Relaxed structures from a DFT study of interstitial C near the interface of Al2O3 on 4H-SiC(0001)

They can include metastable forms and reference structures, such as a clean host or a free molecule. Learned potentials proposed many of the starting structures, and made any amorphous part.

A periodic cell (Al50C76H4O81Si75), relaxed in r2SCAN:
286
Lattice="11.0974 0 0 -0.4268 11.0892 0 0.2194 0.2714 24.2736" pbc="T T T"
C 8.155 0.785 0.122
C 10.307 3.069 0.205
C 7.297 3.74 0.197
C 4.261 4.428 0.168
C 6.466 6.646 0.215
C 0.415 8.191 0.211
C 5.565 9.617 0.181
C 0.034 0.077 0.298
C 5.155 1.506 0.313
C 3.41 7.506 0.273
C 8.656 8.898 0.262
C 2.565 10.464 0.278
C 2.191 2.324 0.379
C 1.275 5.222 0.369
C 9.44 5.968 0.417
Si 6.465 0.254 0.803
Si 8.587 2.511 0.78
Si 5.591 3.262 0.83
Si 4.721 6.181 0.756
Si 6.87 8.39 0.79
Si 0.436 1.83 0.879
Si 7.712 5.44 0.894
Si 1.685 7.003 0.861
Si 3.902 9.198 0.898
Si 0.852 9.884 0.881
Si 8.977 10.67 0.854
Si 3.471 1.06 0.977
Si 2.619 4.045 0.999
Si 10.685 4.728 1.037
Si 9.893 7.686 0.989
C 6.453 0.289 2.726
C 8.584 2.516 2.72
C 5.589 3.264 2.742
C 4.722 6.221 2.702
C 6.889 8.432 2.715
C 3.458 1.051 2.822
C 0.473 1.797 2.775
C 2.605 4.02 2.845
C 7.717 5.466 2.784
C 1.737 6.961 2.772
C 9.864 7.699 2.844
C 3.875 9.199 2.776
C 0.898 9.918 2.775
C 9.004 10.659 2.756
C 10.702 4.735 2.873
Si 1.741 0.553 3.412
Si 9.852 1.296 3.389
Si 6.877 2.022 3.36
Si 3.901 2.784 3.428
Si 8.981 4.23 3.426
Si 6.004 4.991 3.382
Si 3.036 5.755 3.411
Si 8.144 7.198 3.407
Si 5.17 7.943 3.359
Si 2.173 8.687 3.408
Si 10.284 9.436 3.417
Si 7.3 10.155 3.38
Si 4.329 10.905 3.412
Si 0.895 3.506 3.453
Si 0.046 6.472 3.455
C 1.752 0.557 5.301
C 9.858 1.298 5.292
C 6.871 2.028 5.274
C 3.895 2.778 5.311
C 0.903 3.51 5.327
C 8.994 4.245 5.316
C 6.012 4.996 5.286
C 3.04 5.745 5.306
C 0.047 6.473 5.332
C 8.147 7.211 5.304
C 5.168 7.95 5.278
C 2.18 8.691 5.304
C 10.29 9.44 5.309
C 7.299 10.159 5.287
C 4.317 10.907 5.303
Si 6.45 0.305 5.92
Si 3.461 1.051 5.927
Si 0.47 1.783 5.929
Si 8.569 2.52 5.922
Si 5.604 3.27 5.918
Si 2.615 4.015 5.929
Si 10.711 4.741 5.936
Si 7.717 5.488 5.926
Si 4.749 6.231 5.928
Si 1.757 6.967 5.935
Si 9.858 7.713 5.929
Si 6.869 8.441 5.927
Si 3.889 9.184 5.928
Si 0.904 9.925 5.932
Si 9.003 10.663 5.925
C 6.441 0.303 7.814
C 3.462 1.061 7.811
C 0.475 1.782 7.808
C 8.567 2.522 7.809
C 5.612 3.279 7.807
C 2.619 4.017 7.809
C 10.717 4.741 7.814
C 7.732 5.499 7.817
C 4.758 6.235 7.827
C 1.758 6.962 7.811
C 9.863 7.719 7.813
C 6.869 8.444 7.832
C 3.885 9.189 7.832
C 0.911 9.924 7.818
C 9.001 10.664 7.82
Si 5.172 1.554 8.436
Si 2.183 2.296 8.44
Si 10.279 3.005 8.425
Si 4.328 4.505 8.443
Si 1.333 5.238 8.443
Si 9.447 5.991 8.436
Si 3.46 7.454 8.447
Si 0.484 8.196 8.442
Si 10.72 11.146 8.442
Si 8.137 0.799 8.452
Si 7.316 3.783 8.452
Si 6.465 6.721 8.485
Si 8.576 8.94 8.457
Si 5.591 9.672 8.471
Si 2.608 10.441 8.47
C 5.178 1.578 10.307
C 2.179 2.317 10.328
C 10.264 2.988 10.296
C 4.335 4.503 10.338
C 1.336 5.23 10.334
C 9.476 6.003 10.302
C 3.45 7.443 10.331
C 0.498 8.193 10.325
C 10.72 11.134 10.329
C 8.112 0.79 10.355
C 7.337 3.81 10.361
C 6.485 6.72 10.43
C 8.573 8.939 10.369
C 5.572 9.662 10.405
C 2.61 10.471 10.389
Si 0.475 1.787 10.902
Si 8.559 2.515 10.912
Si 5.64 3.292 10.925
Si 10.719 4.718 10.908
Si 9.898 7.711 10.94
Si 3.833 9.162 10.936
Si 8.999 10.676 10.938
Si 6.383 0.325 10.991
Si 3.478 1.151 11.019
Si 2.617 4.03 10.951
Si 7.833 5.523 11.041
Si 4.745 6.227 10.968
Si 1.745 6.934 10.967
Si 6.873 8.452 10.999
Si 0.909 9.912 10.961
H 0.48 1.747 12.379
O 10.67 4.597 12.485
H 4.707 6.226 12.457
O 6.16 0.328 12.623
O 3.551 1.464 12.612
O 8.451 2.471 12.581
O 5.687 3.282 12.588
O 2.766 4.111 12.618
O 1.807 6.895 12.625
O 9.897 7.824 12.584
O 3.704 9.102 12.587
O 0.877 9.717 12.606
O 9.048 10.715 12.578
O 8.145 5.598 12.671
O 7.008 8.377 12.793
Al 4.081 2.957 13.523
Al 9.388 4.168 13.625
Al 4.806 10.191 13.579
Al 2.087 8.478 13.695
Al 10.26 9.44 13.661
Al 9.58 1.081 13.778
Al 6.918 2.448 13.82
C 6.407 8.946 13.819
Al 8.799 6.966 13.855
Al 2.48 5.409 13.95
O 10.32 2.676 14.188
O 10.475 11.129 14.418
O 7.968 1.056 14.629
O 5.262 2.176 14.693
O 7.825 3.817 14.654
O 3.891 4.426 14.723
O 9.868 5.659 14.696
O 2.842 7.051 14.74
O 9.044 8.612 14.674
O 2.819 9.999 14.652
O 0.572 8.876 14.801
Al 1.106 10.943 14.906
O 2 1.582 15.009
O 1.202 4.528 15.016
Al 0.717 2.76 15.112
O 7.557 6.719 15.207
O 5.084 10.715 15.367
Al 7.658 5.103 15.846
Al 7.156 0.185 15.882
Al 0.033 5.54 15.969
Al 7.937 8.386 16.05
Al 4.751 1.32 16.155
Al 3.758 9.664 16.201
Al 4.377 4.37 16.404
Al 2.79 7.177 16.494
O 0.913 6.918 16.603
Al 0.285 8.619 16.621
O 10.896 2.392 16.662
O 0.499 10.631 16.662
O 6.205 4.406 16.797
O 4.5 8.04 16.811
O 7.418 10.058 16.912
O 6.384 1.417 16.965
O 2.274 8.877 16.966
O 4.051 2.751 17.093
O 9.033 5.16 17.101
O 3.36 11.191 17.113
O 9.59 8.32 17.207
O 3.231 5.544 17.263
Al 0.161 0.93 17.557
O 0.342 4.718 17.641
O 7.222 7.439 17.63
Al 6.789 2.941 17.769
Al 10.033 3.601 17.774
Al 1.819 10.435 17.934
O 8.491 2.734 18.129
Al 8.767 6.658 18.19
Al 5.602 7.803 18.19
O 1.743 1.106 18.416
Al 1.88 5.142 18.415
Al 3.256 2.044 18.494
O 9.576 11.242 18.554
O 0.527 9.094 18.654
Al 7.125 10.333 18.695
O 5.517 9.522 18.854
Al 9.86 9.094 19.029
O 2.388 3.522 19.162
O 10.597 2.64 19.258
Al 9.113 1.51 19.423
O 6.129 3.497 19.391
O 9.861 7.277 19.448
O 2.638 10.038 19.426
O 4.577 1.203 19.489
O 5.361 6.484 19.497
O 7.36 0.838 19.558
O 8.181 5.555 19.582
O 8.135 9.271 19.63
O 1.684 6.427 19.672
Al 4.277 10.488 19.671
Al 1.752 8.4 19.836
Al 6.531 5.173 19.887
Al 1.023 2.804 20.074
Al 5.861 2.083 20.482
O 3.373 8.128 20.583
Al 9.417 6.269 20.861
O 10.169 9.722 20.944
Al 4.424 6.89 21.036
O 1.493 1.354 21.052
O 9.591 1.183 21.219
O 0.71 4.154 21.172
Al 1.5 5.801 21.415
Al 8.494 9.17 21.419
O 4.502 10.326 21.434
Al 11.122 0.273 21.498
O 1.339 9.035 21.531
O 4.397 2.561 21.622
O 3.42 5.475 21.592
O 6.496 5.167 21.73
O 11.004 6.803 21.741
O 8.278 7.371 21.689
O 7.171 2.338 21.801
O 5.721 7.876 21.849
O 9.245 4.663 21.959
Al 3.004 9.33 22.019
O 7.254 10.353 21.979
Al 2.958 1.437 22.123
Al 8.231 0.942 22.382
Al 7.655 3.957 22.498
Al -0.023 8.477 22.541
Al 5.731 9.593 22.487
Al 3.902 4.066 22.615
Al 6.882 6.784 22.557
Al 10.843 4.19 22.701
O 2.731 10.955 23.026
O 0.363 0.341 23.149
O 3.517 8.059 23.121
O 9.349 9.116 23.119
O 2.579 2.812 23.179
O 1.234 5.24 23.212
H 5.351 1.767 23.493
H 9.71 6.286 23.602

A periodic cell (Al50C76H4O81Si75), relaxed in r2SCAN:
286
Lattice="11.0974 0 0 -0.4268 11.0892 0 0.2194 0.2714 24.2736" pbc="T T T"
C 8.16 0.781 0.125
C 10.308 3.058 0.214
C 7.3 3.734 0.216
C 4.265 4.421 0.172
C 6.465 6.641 0.227
C 0.418 8.19 0.203
C 5.565 9.613 0.181
C 0.036 0.072 0.294
C 5.158 1.5 0.311
C 3.409 7.49 0.268
C 8.656 8.897 0.267
C 2.565 10.458 0.289
C 2.195 2.317 0.372
C 1.27 5.214 0.36
C 9.441 5.964 0.421
Si 6.468 0.25 0.802
Si 8.589 2.504 0.788
Si 5.593 3.254 0.836
Si 4.723 6.171 0.762
Si 6.871 8.385 0.79
Si 0.441 1.822 0.878
Si 7.714 5.436 0.9
Si 1.683 6.995 0.856
Si 3.904 9.188 0.894
Si 0.852 9.88 0.884
Si 8.98 10.668 0.857
Si 3.475 1.055 0.978
Si 2.62 4.037 0.991
Si 10.686 4.721 1.039
Si 9.896 7.682 0.985
C 6.457 0.283 2.721
C 8.589 2.508 2.722
C 5.592 3.255 2.744
C 4.724 6.212 2.7
C 6.894 8.426 2.711
C 3.462 1.045 2.821
C 0.481 1.79 2.772
C 2.607 4.012 2.837
C 7.721 5.459 2.785
C 1.738 6.952 2.765
C 9.87 7.692 2.838
C 3.877 9.188 2.768
C 0.901 9.91 2.774
C 9.01 10.654 2.754
C 10.707 4.726 2.871
Si 1.747 0.545 3.41
Si 9.859 1.29 3.388
Si 6.882 2.015 3.359
Si 3.903 2.777 3.426
Si 0.901 3.499 3.449
Si 8.987 4.222 3.424
Si 6.008 4.983 3.38
Si 3.037 5.746 3.406
Si 8.149 7.192 3.401
Si 5.175 7.934 3.352
Si 2.176 8.676 3.402
Si 10.288 9.428 3.413
Si 7.305 10.15 3.373
Si 4.334 10.896 3.405
Si 0.051 6.463 3.451
C 1.758 0.546 5.298
C 9.868 1.292 5.287
C 6.879 2.019 5.27
C 3.899 2.768 5.308
C 0.911 3.501 5.323
C 9.005 4.236 5.31
C 6.017 4.986 5.279
C 3.043 5.732 5.299
C 0.056 6.462 5.326
C 8.155 7.202 5.292
C 5.175 7.939 5.264
C 2.188 8.677 5.296
C 10.296 9.43 5.299
C 7.307 10.153 5.274
C 4.324 10.896 5.293
Si 6.457 0.294 5.91
Si 3.469 1.04 5.918
Si 0.48 1.776 5.926
Si 8.58 2.513 5.917
Si 5.61 3.26 5.911
Si 2.62 4.003 5.928
Si 10.72 4.732 5.933
Si 7.726 5.478 5.912
Si 4.75 6.221 5.917
Si 1.766 6.954 5.934
Si 9.865 7.702 5.917
Si 6.877 8.433 5.912
Si 3.899 9.169 5.915
Si 0.911 9.909 5.92
Si 9.01 10.656 5.911
C 6.452 0.291 7.798
C 3.474 1.044 7.802
C 0.491 1.777 7.807
C 8.581 2.516 7.804
C 5.616 3.265 7.797
C 2.625 4.001 7.813
C 10.729 4.733 7.813
C 7.741 5.485 7.793
C 4.757 6.223 7.808
C 1.772 6.947 7.816
C 9.873 7.706 7.792
C 6.88 8.434 7.802
C 3.901 9.172 7.813
C 0.921 9.903 7.803
C 9.013 10.66 7.796
Si 8.146 0.791 8.433
Si 5.186 1.538 8.424
Si 2.203 2.276 8.44
Si 10.294 3.002 8.427
Si 7.319 3.774 8.436
Si 4.336 4.495 8.433
Si 1.342 5.224 8.45
Si 9.45 5.983 8.422
Si 6.469 6.708 8.447
Si 0.487 8.173 8.43
Si 8.587 8.932 8.429
Si 2.626 10.413 8.441
Si 10.734 11.135 8.414
Si 3.476 7.449 8.451
Si 5.608 9.656 8.462
C 8.125 0.791 10.33
C 5.19 1.551 10.298
C 10.286 2.992 10.308
C 7.33 3.796 10.343
C 4.339 4.491 10.327
C 9.472 5.999 10.287
C 6.482 6.702 10.337
C 0.503 8.162 10.319
C 8.592 8.944 10.31
C 2.633 10.428 10.349
C 10.745 11.124 10.292
C 2.213 2.286 10.351
C 1.346 5.212 10.354
C 3.472 7.446 10.352
C 5.603 9.643 10.376
Si 0.491 1.767 10.895
Si 8.567 2.517 10.889
Si 5.633 3.271 10.914
Si 2.637 4.01 10.948
Si 10.71 4.733 10.929
Si 4.778 6.218 10.943
Si 9.881 7.716 10.925
Si 0.927 9.887 10.893
Si 9.012 10.675 10.879
Si 6.413 0.289 10.988
Si 3.502 1.075 10.963
Si 7.803 5.525 10.986
Si 1.769 6.923 10.965
Si 6.903 8.415 11.005
Si 3.89 9.164 10.969
H 0.526 1.714 12.366
H 4.751 6.195 12.435
O 8.451 2.513 12.544
O 10.613 4.705 12.513
O 0.899 9.688 12.544
O 9.122 10.794 12.508
O 6.176 0.298 12.611
O 3.642 1.171 12.642
O 5.62 3.23 12.582
O 2.784 4.039 12.629
O 8.044 5.654 12.624
O 1.856 6.89 12.631
O 9.806 7.869 12.582
O 6.996 8.24 12.609
O 3.742 9.261 12.629
Al 8.197 7.281 13.489
Al 10.372 9.547 13.501
Al 4.239 10.856 13.486
Al 4.026 2.952 13.575
Al 9.373 4.131 13.63
Al 2.042 8.51 13.692
Al 9.56 1.105 13.754
Al 6.904 2.471 13.799
Al 2.564 5.466 13.933
O 10.359 2.666 14.103
O 10.549 11.186 14.344
O 8.847 9.021 14.369
O 7.971 1.236 14.623
O 5.174 2.052 14.638
O 7.746 3.872 14.561
O 2.693 10.189 14.605
O 3.954 4.461 14.72
O 2.881 7.135 14.742
O 0.455 8.779 14.743
O 2.067 1.772 14.893
C 7.798 9.534 14.92
Al 1.123 11.165 14.926
O 1.285 4.603 14.965
O 9.795 5.236 15.04
Al 0.712 2.863 15.055
O 7.737 6.829 15.218
O 5.089 10.614 15.19
Al 7.991 5.15 15.744
Al 6.845 11.104 15.695
Al 0.144 5.521 15.989
Al 3.802 9.677 16.107
Al 4.854 1.337 16.22
Al 4.469 4.41 16.408
Al 7.838 8.308 16.412
Al 2.811 7.209 16.501
O 10.93 2.417 16.612
O 0.941 6.94 16.623
Al 0.287 8.646 16.582
O 0.537 10.738 16.624
O 6.267 4.424 16.763
O 2.274 8.934 16.844
O 6.471 1.415 16.895
O 4.502 8.063 16.878
O 4.109 2.778 17.102
O 9.566 8.471 17.112
O 7.262 10.1 17.145
O 3.443 11.176 17.067
O 8.923 5.095 17.326
O 3.257 5.567 17.258
Al 0.202 1.013 17.619
O 0.372 4.714 17.638
Al 6.849 2.961 17.698
Al 10.05 3.591 17.758
O 7.162 7.355 17.796
Al 1.871 10.472 17.857
O 8.533 2.68 18.16
Al 5.517 7.79 18.318
O 1.833 1.142 18.387
Al 1.908 5.165 18.42
Al 8.615 6.47 18.39
Al 3.314 2.109 18.521
O 0.509 9.067 18.586
O 9.652 11.218 18.586
Al 7.013 10.355 18.839
Al 9.821 9.132 18.958
O 5.465 9.467 19.026
O 10.688 2.566 19.185
O 2.422 3.56 19.19
Al 9.139 1.478 19.422
O 6.133 3.471 19.365
O 9.774 7.27 19.427
O 2.606 10.022 19.371
O 4.581 1.188 19.497
O 7.331 0.868 19.649
O 5.288 6.452 19.582
O 1.672 6.437 19.677
O 8.127 9.304 19.663
Al 4.214 10.481 19.717
O 8.101 5.505 19.785
Al 1.718 8.424 19.827
Al 6.432 5.12 19.965
Al 1.059 2.811 20.083
Al 5.922 2.051 20.459
O 3.34 8.148 20.597
Al 9.41 6.294 20.93
O 1.521 1.352 21.047
O 10.174 9.717 20.956
Al 4.367 6.915 21.128
O 9.613 1.197 21.212
O 0.673 4.153 21.162
Al 1.479 5.799 21.419
Al 8.499 9.187 21.435
Al 11.144 0.269 21.488
O 1.327 9.09 21.522
O 4.462 10.344 21.475
O 4.423 2.555 21.618
O 3.385 5.468 21.62
O 11.005 6.843 21.725
O 8.264 7.394 21.733
O 7.192 2.36 21.821
O 6.426 5.151 21.804
O 5.706 7.897 21.873
O 9.245 4.686 22.013
O 7.252 10.375 21.983
Al 2.987 1.437 22.124
Al 2.981 9.33 22.052
Al 8.248 0.961 22.385
Al 7.649 3.968 22.527
Al -0.032 8.519 22.531
Al 5.732 9.617 22.491
Al 3.928 4.058 22.616
Al 6.86 6.791 22.576
Al 10.836 4.166 22.714
O 2.708 10.955 23.045
O 0.354 0.347 23.144
O 3.486 8.008 23.105
O 9.35 9.143 23.127
O 2.588 2.814 23.171
O 1.199 5.241 23.207
H 5.356 1.766 23.491
H 9.714 6.279 23.608

A periodic cell (Al50C76H4O81Si75, charge +1, net moment 1 μB), relaxed in r2SCAN:
286
Lattice="11.0974 0 0 -0.4268 11.0892 0 0.2194 0.2714 24.2736" pbc="T T T"
C 8.165 0.778 0.127
C 10.311 3.055 0.218
C 7.304 3.729 0.221
C 4.269 4.417 0.176
C 6.472 6.638 0.23
C 0.426 8.183 0.213
C 5.572 9.61 0.184
C 0.041 0.068 0.295
C 5.162 1.495 0.313
C 3.414 7.484 0.265
C 8.666 8.893 0.262
C 2.569 10.454 0.293
C 2.199 2.314 0.377
C 1.274 5.211 0.365
C 9.447 5.959 0.426
Si 6.473 0.247 0.807
Si 8.594 2.501 0.794
Si 5.597 3.249 0.841
Si 4.729 6.166 0.765
Si 6.879 8.381 0.792
Si 0.445 1.818 0.882
Si 7.719 5.43 0.905
Si 1.691 6.988 0.865
Si 3.91 9.182 0.894
Si 0.858 9.876 0.89
Si 8.986 10.663 0.859
Si 3.48 1.051 0.982
Si 2.624 4.033 0.997
Si 10.691 4.717 1.046
Si 9.901 7.676 0.992
C 6.463 0.276 2.725
C 8.595 2.501 2.727
C 5.597 3.248 2.748
C 4.73 6.205 2.703
C 6.901 8.419 2.712
C 3.468 1.038 2.825
C 0.486 1.782 2.776
C 2.612 4.005 2.843
C 7.728 5.452 2.79
C 1.746 6.945 2.771
C 9.876 7.685 2.843
C 3.884 9.18 2.769
C 0.907 9.904 2.779
C 9.016 10.646 2.756
C 10.713 4.719 2.878
Si 1.753 0.538 3.414
Si 9.865 1.282 3.391
Si 6.888 2.008 3.364
Si 3.909 2.769 3.43
Si 8.993 4.214 3.429
Si 6.014 4.975 3.385
Si 3.044 5.738 3.411
Si 8.155 7.184 3.405
Si 5.182 7.926 3.354
Si 2.183 8.669 3.406
Si 10.294 9.421 3.417
Si 7.311 10.142 3.376
Si 4.34 10.889 3.408
Si 0.907 3.491 3.455
Si 0.057 6.456 3.455
C 1.766 0.537 5.304
C 9.876 1.282 5.292
C 6.886 2.009 5.276
C 3.907 2.758 5.314
C 0.918 3.491 5.33
C 9.012 4.226 5.316
C 6.024 4.976 5.286
C 3.051 5.722 5.305
C 0.064 6.452 5.332
C 8.162 7.191 5.298
C 5.183 7.928 5.268
C 2.196 8.667 5.301
C 10.304 9.42 5.304
C 7.314 10.142 5.279
C 4.331 10.886 5.297
Si 6.465 0.284 5.912
Si 3.477 1.03 5.921
Si 0.488 1.766 5.93
Si 8.587 2.502 5.92
Si 5.618 3.25 5.915
Si 2.628 3.993 5.933
Si 10.728 4.722 5.938
Si 7.734 5.466 5.917
Si 4.758 6.211 5.92
Si 1.774 6.944 5.937
Si 9.874 7.69 5.919
Si 6.885 8.422 5.915
Si 3.908 9.159 5.918
Si 0.919 9.899 5.923
Si 9.018 10.646 5.913
C 6.46 0.279 7.804
C 3.483 1.032 7.808
C 0.499 1.765 7.816
C 8.59 2.502 7.811
C 5.626 3.252 7.806
C 2.634 3.989 7.821
C 10.737 4.72 7.821
C 7.75 5.47 7.802
C 4.766 6.21 7.815
C 1.782 6.934 7.822
C 9.883 7.691 7.797
C 6.889 8.421 7.81
C 3.911 9.16 7.819
C 0.93 9.891 7.81
C 9.023 10.647 7.801
Si 8.155 0.777 8.433
Si 5.194 1.525 8.429
Si 2.212 2.264 8.445
Si 10.301 2.988 8.432
Si 7.329 3.756 8.441
Si 4.345 4.482 8.439
Si 9.459 5.97 8.426
Si 6.477 6.693 8.448
Si 0.497 8.159 8.43
Si 8.599 8.918 8.426
Si 2.637 10.401 8.443
Si 10.744 11.123 8.417
Si 1.351 5.211 8.453
Si 3.485 7.437 8.454
Si 5.616 9.645 8.464
C 8.136 0.772 10.335
C 5.2 1.535 10.309
C 10.293 2.976 10.319
C 4.35 4.476 10.338
C 9.479 5.983 10.3
C 6.494 6.682 10.346
C 0.514 8.146 10.323
C 8.608 8.925 10.31
C 10.756 11.109 10.301
C 2.222 2.272 10.361
C 7.342 3.77 10.358
C 1.355 5.197 10.361
C 3.483 7.432 10.36
C 5.617 9.63 10.388
C 2.646 10.414 10.355
Si 0.5 1.755 10.897
Si 8.579 2.49 10.899
Si 5.641 3.254 10.926
Si 10.722 4.717 10.935
Si 4.786 6.203 10.949
Si 9.896 7.701 10.927
Si 0.942 9.87 10.889
Si 9.022 10.655 10.869
Si 6.425 0.277 10.995
Si 3.511 1.061 10.968
Si 2.646 3.997 10.954
Si 7.811 5.496 10.981
Si 1.781 6.907 10.966
Si 6.921 8.399 10.986
Si 3.901 9.15 10.975
H 0.518 1.706 12.372
H 4.763 6.185 12.443
O 10.618 4.694 12.52
O 0.921 9.665 12.542
O 9.125 10.767 12.513
O 6.2 0.303 12.63
O 8.465 2.447 12.571
O 5.637 3.21 12.598
O 2.79 4.032 12.638
O 8.049 5.597 12.638
O 1.866 6.877 12.637
O 9.82 7.856 12.6
O 7.045 8.216 12.596
O 3.756 9.252 12.639
O 3.652 1.159 12.651
Al 8.222 7.215 13.449
Al 10.419 9.542 13.503
Al 4.246 10.852 13.486
Al 4.033 2.953 13.582
Al 9.375 4.147 13.64
Al 9.6 1.127 13.729
Al 2.055 8.505 13.685
Al 6.922 2.415 13.8
Al 2.56 5.473 13.928
O 10.361 2.689 14.132
C 8.571 9.231 14.299
O 10.6 11.211 14.307
O 8.007 1.104 14.647
O 7.758 3.833 14.597
O 2.694 10.198 14.606
O 5.181 2.038 14.653
O 3.946 4.463 14.731
O 2.881 7.144 14.749
O 0.444 8.764 14.744
O 2.102 1.815 14.906
O 7.565 9.579 14.891
Al 1.158 11.209 14.932
O 1.264 4.634 14.966
O 9.755 5.316 15.012
Al 0.728 2.891 15.067
O 7.732 6.944 15.238
O 5.098 10.593 15.199
Al 7.964 5.186 15.738
Al 6.736 11.184 15.812
Al 0.118 5.558 15.981
Al 3.793 9.682 16.11
Al 4.788 1.39 16.242
Al 4.447 4.442 16.421
Al 2.799 7.22 16.507
Al 7.886 8.392 16.463
O 10.94 2.433 16.613
O 0.929 6.961 16.633
Al 0.307 8.679 16.583
O 0.548 10.765 16.615
O 6.251 4.455 16.76
O 2.27 8.949 16.845
O 6.434 1.432 16.908
O 4.498 8.07 16.879
O 9.579 8.574 17.046
O 4.092 2.812 17.132
O 7.222 10.054 17.113
O 3.43 11.19 17.055
O 8.9 5.108 17.307
O 3.238 5.584 17.267
Al 0.201 1.033 17.626
O 0.344 4.739 17.629
Al 6.837 2.998 17.711
Al 10.043 3.598 17.752
O 7.171 7.391 17.789
Al 1.868 10.494 17.864
O 8.522 2.689 18.143
Al 5.507 7.793 18.326
O 1.831 1.156 18.392
Al 1.879 5.187 18.423
Al 8.581 6.451 18.405
Al 3.298 2.139 18.559
O 0.505 9.084 18.578
O 9.627 11.229 18.556
Al 6.999 10.349 18.843
Al 9.83 9.172 18.983
O 5.452 9.478 19.018
O 10.679 2.568 19.175
O 2.393 3.582 19.198
Al 9.127 1.485 19.42
O 6.118 3.481 19.367
O 9.756 7.28 19.392
O 2.597 10.035 19.374
O 4.575 1.195 19.496
O 7.326 0.87 19.618
O 5.287 6.466 19.59
O 8.118 9.304 19.645
O 1.658 6.455 19.681
Al 4.205 10.486 19.733
O 8.088 5.492 19.789
Al 1.711 8.434 19.833
Al 6.414 5.126 19.989
Al 1.036 2.826 20.099
Al 5.907 2.06 20.47
O 3.337 8.163 20.596
Al 9.41 6.302 20.926
O 10.161 9.742 20.91
O 1.512 1.365 21.049
O 9.609 1.206 21.205
O 0.652 4.169 21.165
Al 4.356 6.933 21.154
Al 1.476 5.804 21.426
Al 8.501 9.193 21.43
Al 11.139 0.276 21.491
O 1.314 9.097 21.527
O 4.462 10.35 21.483
O 4.413 2.561 21.615
O 3.379 5.472 21.62
O 10.998 6.852 21.716
O 8.258 7.402 21.715
O 7.189 2.361 21.812
O 6.419 5.155 21.815
O 5.709 7.906 21.878
O 9.237 4.698 22.014
O 7.255 10.382 21.973
Al 2.976 1.442 22.135
Al 2.972 9.336 22.064
Al 8.251 0.967 22.391
Al 7.646 3.97 22.535
Al 5.738 9.625 22.497
Al 3.923 4.064 22.623
Al 6.863 6.798 22.581
Al -0.019 8.502 22.56
Al 10.826 4.178 22.726
O 2.701 10.957 23.047
O 0.348 0.34 23.144
O 3.481 7.995 23.097
O 9.364 9.138 23.114
O 2.583 2.821 23.175
O 1.193 5.253 23.21
H 5.36 1.76 23.493
H 9.715 6.275 23.612
